Calculated properties

Formula  Symmetry  Case  Functional  Remark  Result
TiMoNi4Ag2  P-4m2  -  SevenNet-0 (machine-learned potential)  -  formation energy 0.0 eV per atom
MgZrIrAl  F-43m  -  DFT (LDA)  -  formation energy -0.7 eV per atom
CoRu5Ta2  P4/mmm  biaxial ε∥ = -3%, (100) plane  DFT (r2SCAN)  -  volume 14 Å³ per atom
AsB4BiSb2  Amm2  -  DFT (LDA)  -  computed band gap 0.5 eV
Cu2RhSc4Sn  R-3m  -  DFT-PBEsol  -  formation energy -0.6 eV per atom
double perovskite strontium aluminum tantalate  Fm-3m  uniaxial strain ∥ [110]: -1%  WC  -  computed band gap 3.6 eV
AgFLaSb  P4/nmm  under uniaxial strain of -3% in the [001] direction, other dimensions fixed  HSEsol  doubtful: the gap is so narrow that the bands may be crossed or inverted  computed band gap 0.0 eV
HfMo2Si4Zr3  Amm2  biaxial ε∥ = -1%, (001) plane  hybrid DFT (HSE06)  -  computed band gap 0.0 eV